DFT results

compound  space group  system  method  surface formation energy [J/m2]
Zr4Co2In5  P2/m  (100) surface, no spin  DFT-PBEsol  1.23
orthorhombic Y₄Mo₄O₁₁(011) surface  Pbam, orthorhombic  -  r²SCAN+rVV10  2.21